Computed values

With DFT-LDA, we obtain for GaIr2V (Fm-3m) a V/N of 13.5 Å3/atom.

Calculations on Sr6Al4As5P3 (P1) with r2SCAN+D3(BJ)-ATM yield a directionally averaged hole effective mass (harmonic mean) of 0.361 m0.

Calculations on VNi2Ga (P4/mmm) with DFT (PBEsol) yield a Debye temperature from elastic constants of 444.7 K.

With PET-OMat-S (machine-learned potential), we obtain for MoMgO4 (I4_1/amd) a lowest zone-center optical phonon frequency (negative if imaginary) of -27.81 cm-1.

With DFT (r2SCAN), we obtain for NiPtGeSi (Pmm2) (5 GPa) a d_max from Pt to its first coordination shell of 2.830 Å and a (V − V_0)/V_0 of -3.011 %.

With DFT (r2SCAN), we obtain for Sr3PCl3 (Pm-3m) a calculated density of 3.035 g/cm^3, an average nearest-neighbor distance ⟨d_NN⟩ of 3.014 Å, a unit-cell edge length a of 6.027 Å and a mean Sr-site bond distance (CN = 6) of 3.014 Å.

With DFT-LDA, we obtain for GaZr3 (Pm-3n) a V/N of 19.5 Å3/atom.

With DFT (PBEsol), we obtain for BaHOAt (C2/m) a V/N of 27.7 Å3/atom.

With hybrid DFT (HSE06), we obtain for Ag2RhTi (I4/mmm) (remark: without LO-TO splitting) an ω_max(Γ) of 233 cm-1.

With rVV10, we obtain for InGaS3 (Cmc21) (+0.75% biaxial strain in the (010) plane) (remark: without LO-TO splitting) an ω_max(Γ) of 355 cm-1.

Calculations on SnPb5S4Se2 (P-3m1) ((11-20) in-plane biaxial strain of -1.2%) with hybrid DFT (HSE06) yield a calculated minimum direct band gap of 0.554 eV.

With SCAN+rVV10, we obtain for Ti2CB (P-3m1) an average DOS within approximately ±0.4 eV of the Fermi level of 0.349 states/eV per atom.

Calculations on Mo2W8NbTa (P-1) with DFT (PBEsol) yield a heat of formation of -0.07 eV/atom.

Calculations on Ta2ZrHfGe2 (I4mm) (under uniaxial strain of -0.5% in the [110] direction) with MACE-MPA-0 (machine-learned potential) yield a V/N of 18.6 Å3/atom.

With DFT (PBEsol), we obtain for Ga2AlN2P (Imm2) (+2.4% biaxial strain in the (001) plane) a unit-cell edge length a of 3.466 Å, a unit-cell parameter b of 10.39 Å, a c-axis lattice parameter of 4.653 Å, a calculated density of 4.470 g/cm^3, an average nearest-neighbor distance ⟨d_NN⟩ of 2.003 Å and a shortest P–neighbor distance in the first coordination shell of 2.296 Å.

With DFT (PBEsol), we obtain for TaN (Pm-3m) a lowest zone-center optical phonon frequency (negative if imaginary) of 131.8 cm-1.

With r2SCAN+rVV10, we obtain for Cs2Mg2SbBi (P4mm) (remark: doubtful: it includes the strain energy of another functional's geometry) a heat of formation of -0.68 eV/atom.

Calculations on Sn3Pd2 (P-3m1) with LAK yield an average DOS within approximately ±0.2 eV of the Fermi level of 0.455 states/eV per atom.

With hybrid DFT (HSE06), we obtain for Sr4SeTe3 (Cmmm) a heat of formation of -2.02 eV/atom.

Calculations on GaInZn4Sr2Ge2 (Amm2) (using the Sr2Zn4AlGaGe2 cell parameters) with DFT (PBEsol) yield a calculated band-gap energy of 0.00 eV.

With DFT (PBEsol), we obtain for PtIr3Mo4 (Cmm2) a lowest zone-center optical phonon frequency (negative if imaginary) of 109.9 cm-1, an EPC constant λ of 0.361 and an electron mean free path at room temperature of 9.140 nm.

Calculations on Ta2VGe6 (C222) with PBEsol+DMFT yield a maximum PM-phase persistent d-shell moment of 0.336 Bohr magnetons, a max. instantaneous d moment of 1.923 Bohr magnetons and a mass enhancement m*/m of 1.151.

Calculations on In2AgPSe2 (I-4m2) ((001) in-plane biaxial strain of -1%) with DFT (r2SCAN) yield a calculated minimum direct band gap of 0.365 eV.

Calculations on In4CuAg (P4/mmm) with MACE-MPA-0 (machine-learned potential) yield a heat of formation of -0.02 eV/atom.

With CHGNet 0.3.0 (machine-learned potential), we obtain for SnSi3Ge4 (P3m1) a lowest zone-center optical phonon frequency (negative if imaginary) of 32.62 cm-1.

With DFT (r2SCAN), we obtain for Ga2SeTe2 (Imm2) ((001) in-plane biaxial strain of +3%) a unit-cell edge length a of 4.271 Å, a unit-cell parameter b of 12.58 Å, a c-axis lattice parameter of 5.812 Å, a calculated density of 5.035 g/cm^3, an average nearest-neighbor distance ⟨d_NN⟩ of 2.487 Å and a shortest Te–neighbor distance in the first coordination shell of 2.665 Å.

With CHGNet 0.3.0 (machine-learned potential), we obtain for Pb2MgSnSe4 (P2/m) (+2.25% uniaxial strain along [010], other dimensions held) (remark: without LO-TO splitting) an ω_max(Γ) of 151 cm-1.

Calculations on LiZrNO (Pmmn) with DFT (r2SCAN) yield a static relative permittivity of 38.1.

Calculations on IrLiRb2I2Br4 (C2/m) with DFT (PBEsol) yield a mean clamped-ion dielectric constant of 3.867 and a direction-averaged n(0) of 1.967.

Calculations on MnCuGdGe2 (I-4m2) with DFT (r2SCAN) yield a calculated band-gap energy of 0.00 eV.

With MACE-MPA-0 (machine-learned potential), we obtain for Ca2TiSnO6 (Fm-3m) a V/N of 12.6 Å3/atom.

With rSCAN, we obtain for Co3Fe2Si (P-3m1) an average DOS within approximately ±0.2 eV of the Fermi level of 0.307 states/eV per atom, a DOS spin polarization near E_F of -5.23 % and a largest single-site spin moment (m_max) of 3.083 Bohr magnetons.